Calculated properties

Q: What does PET-OMat-S (machine-learned potential) give for the (010) surface of CaNi2In2 (C2/m) (11.9 Å film)?
A: The specific surface energy is 0.9 J m⁻².

Task: estimate the CHGNet 0.3.0 (machine-learned potential) result for a (0 1 0) slab of Au1 Ca2 Pt1 (Amm2) (3.9-Å-thick slab).
Answer: specific surface energy 0.6 J m⁻²

Task: estimate the HSE06 result for a (1 0 0) slab of Pt5 Rh1 (Cmmm) (3.9-Å-thick slab) (remark: doubtful: it includes the strain energy of another functional's geometry).
Answer: specific surface energy 2.1 J m⁻²

Q: What does vdW-DF give for a (1 1 0) slab of Ca1 Ga2 Ni1 (Cmcm) (3.7-Å-thick slab) (remark: doubtful: it includes the strain energy of another functional's geometry)?
A: The specific surface energy is 1.0 J m⁻².

Q: What does PET-MAD-S 1.6 (machine-learned potential) give for a (0 1 0) slab of ordered CdSe0.6Te0.4 (R3m) (8.8-Å-thick slab)?
A: The specific surface energy is 0.3 J m⁻².

Q: What does MACE-MPA-0 (machine-learned potential) give for a (0 1 0) slab of Ca1 O2 (C2/c) (7.1-Å-thick slab)?
A: The specific surface energy is 1.4 J m⁻².

Q: What does r2SCAN+rVV10 give for a (1 1 0) slab of Fe5 Ga1 Ti4 (P4/mmm) (4.1-Å-thick slab) (remark: doubtful: it includes the strain energy of another functional's geometry)?
A: The specific surface energy is 2.2 J m⁻².

Task: estimate the rev-vdW-DF2 result for a (1 1 0) slab of Cu1 Pd2 Ta1 (P4/mmm) (6.0-Å-thick slab) (remark: doubtful: it includes the strain energy of another functional's geometry).
Answer: specific surface energy 2.1 J m⁻²

Q: What does vdW-DF2 give for a (0001) slab of Co2 Fe7 (P-3m1) (14.6-Å-thick slab) (remark: doubtful: it includes the strain energy of another functional's geometry)?
A: The specific surface energy is 2.6 J m⁻².

Q: What does HSE06 give for a (0 1 0) slab of Rh2 Ta1 (Cmmm) (17.9-Å-thick slab) (remark: doubtful: it includes the strain energy of another functional's geometry)?
A: The specific surface energy is 2.8 J m⁻².

Q: What does HSE06 give for a (1 1 0) slab of Mo2 Nb1 (I4/mmm) (13.4-Å-thick slab) (remark: doubtful: it includes the strain energy of another functional's geometry)?
A: The specific surface energy is 3.1 J m⁻².

Q: What does LDA give for a (1 0 0) slab of Ag2 Au3 In2 (C2/m) (9.2-Å-thick slab) (remark: doubtful: it includes the strain energy of another functional's geometry)?
A: The specific surface energy is 1.4 J m⁻².

Task: estimate the r2SCAN result for a (1 1 0) slab of In3 Pt2 Y2 (C2/m) (11.9-Å-thick slab).
Answer: specific surface energy 1.3 J m⁻²

Task: estimate the PET-OMat-S (machine-learned potential) result for a (1 0 0) slab of Cu5 Ge1 Pt4 (P-1) (8.5-Å-thick slab).
Answer: specific surface energy 1.6 J m⁻²

Task: estimate the r2SCAN+rVV10 result for a (1 0 0) slab of Ag2 Be1 Se4 Sn1 (I-4) (8.8-Å-thick slab) (remark: doubtful: it includes the strain energy of another functional's geometry).
Answer: specific surface energy 0.8 J m⁻²

Q: What does r2SCAN give for a (1 0 0) slab of ordered Cd0.6Zn0.4S0.6Se0.4 (Imm2) (4.0-Å-thick slab)?
A: The specific surface energy is 0.4 J m⁻².

Q: What does PET-OMat-S (machine-learned potential) give for the (010) surface of PtCu2Al (C2/m) (8.3 Å film)?
A: The specific surface energy is 1.8 J m⁻².

Q: What does AM05 give for the (100) surface of Au2Cu2SnBi (I4mm) (8.4 Å film) (remark: doubtful: it includes the strain energy of another functional's geometry)?
A: The specific surface energy is 1.0 J m⁻².

Task: estimate the r2SCAN result for a (1 1 0) slab of Au1 Pd1 Sc1 Zn1 (F-43m) (6.8-Å-thick slab).
Answer: specific surface energy 1.2 J m⁻²

Q: What does PBEsol give for a (10-10) slab of Ca1 Hg1 Sn1 (P63mc) (16.6-Å-thick slab)?
A: The specific surface energy is 1.0 J m⁻².

Task: estimate the r2SCAN result for the (100) surface of IrRh3 (I4/mmm) (7.6 Å film).
Answer: specific surface energy 2.9 J m⁻²

Task: estimate the rMS-RPBEl result for a (1 1 0) slab of Nb1 Rh3 Ti2 (P4/mmm) (6.2-Å-thick slab) (remark: doubtful: it includes the strain energy of another functional's geometry).
Answer: specific surface energy 2.1 J m⁻²

Task: estimate the HISS result for a (0001) slab of Ga4 Mn3 (R-3m) (13.0-Å-thick slab) (remark: doubtful: it includes the strain energy of another functional's geometry).
Answer: specific surface energy 1.1 J m⁻²

Task: estimate the LDA result for a (0 0 1) slab of C2 N1 Ti6 (P42/mnm) (9.2-Å-thick slab) (remark: doubtful: it includes the strain energy of another functional's geometry).
Answer: specific surface energy 3.4 J m⁻²

Task: estimate the r2SCAN result for a (1 1 0) slab of Co1 Ni1 Sb2 Zr2 (I-42d) (8.5-Å-thick slab).
Answer: specific surface energy 1.4 J m⁻²

Q: What does SG4 give for a (1 1 0) slab of Cl6 Cs2 K1 Rh1 (Fm-3m) (14.9-Å-thick slab) (remark: doubtful: it includes the strain energy of another functional's geometry)?
A: The specific surface energy is 0.2 J m⁻².

Task: estimate the PBEsol result for a (11-20) slab of Co1 Fe2 Ni3 (P-3m1) (4.9-Å-thick slab).
Answer: specific surface energy 2.7 J m⁻²

Q: What does HSE06 give for a (1 0 0) slab of Ge3 Rh5 (Pbam) (13.5-Å-thick slab) (remark: doubtful: it includes the strain energy of another functional's geometry)?
A: The specific surface energy is 1.7 J m⁻².

Q: What does r2SCAN give for a (1 0 0) slab of Ce1 Se3 Yb1 (Cmcm) (4.0-Å-thick slab)?
A: The specific surface energy is 0.5 J m⁻².

Q: What does r2SCAN+SOC give for a (1 0 0) slab of B2 C1 Pt2 Th1 (I4/mmm) (5.7-Å-thick slab) (remark: doubtful: it includes the strain energy of another functional's geometry)?
A: The specific surface energy is 2.2 J m⁻².

Q: What does LDA give for a (1 0 0) slab of S2 Sb5 Se5 (C2/m) (6.6-Å-thick slab) (remark: doubtful: it includes the strain energy of another functional's geometry)?
A: The specific surface energy is 0.5 J m⁻².

Task: estimate the r2SCAN+rVV10 result for the (100) surface of CaIrNiP2 (I-4m2) (5.9 Å film).
Answer: specific surface energy 1.3 J m⁻²